crystal; system; functional; remark; IR intensity per cell from the dynamic dipole normal to the surface [km/mol]
(0001) surface of β-Si3N4 bearing 6.0 NH2 and 6.0 NH per square nanometer; band of the antisymmetric N-H stretch of NH2 bonded to Hf (one mode per cell) at the reacting site before the step N-HfCl2(NH2)* + NH3 → N-HfCl(NH2)2* + HCl (earlier: HfCl4 binds at N-H and loses Cl as HCl, then NH3 replaces the grafted group's Cl with NH2, releasing HCl), simulation cell of 1.5 nm²; r2SCAN+rVV10; not checked against measurements; 0.0